First-principles data

ZnSiSb2 in I-42d by r2SCAN meta-GGA => theoretical bandgap energy 0.83 eV
Al4Ga3Zn in P4/mmm by r2SCAN meta-GGA => theoretical bandgap energy 0.00 eV